[r2SCAN] NaPt8 in C2/m, (111) surface: surface energy = 1.47 J/m2
[r2SCAN] La16YIr15O48 in P-1, (110) surface (remark: may be polar): surface energy = 1.49 J/m2
[r2SCAN] zirconium tin carbide Zr₆Sn₃C₄ in P6₃/mmc, (0001) slab: surface energy = 0.70 J/m2
[r2SCAN+rVV10] Y3NTe3 in Pnma, (100) surface: surface energy = 0.32 J/m2